At the r²SCAN level, CuIr2Zr3 in Cmmm, no. 65 shows a volumetric mass density of 11.32 g/cc, a mean nearest-neighbour distance of 2.831 Å, a unit cell dimension a of 4.571 Å, a cell length b of 13.79 Å, a c-axis length of 3.360 Å and a mean distance between the iridium site and the 8 closest atoms of 2.847 Å.

At the HSE06+D3 level, Hf2Te3SeCl4 in Cm, no. 8 shows a volumetric mass density of 5.678 g/cc, a mean nearest-neighbour distance of 2.548 Å, a unit cell dimension a of 6.522 Å, a cell length b of 12.50 Å, a c-axis length of 7.466 Å and an angle β between the conventional lattice vectors a and c of 112.6 °.